Calculated properties

Compound  Space group  Case  Functional  Volume [Å³/atom]
As2Au3K  No. 1  nonmagnetic calculation  r²SCAN  30.0